Computed values

Within r2SCAN+rVV10, Al(iPr)3 adsorbed on α-cristobalite SiO2(101) with 4.9 single silanols per nm² (coverage 0.61 per nm², intact) (remark: this method missed its lab check) is found to have an adsorption energy (negative if bound) of -1.45 eV.

Within rev-vdW-DF2, CH4 adsorbed on the Ru (10-11) facet (remark: this method missed its lab check) is found to have an adsorption energy (negative if bound) of -0.18 eV.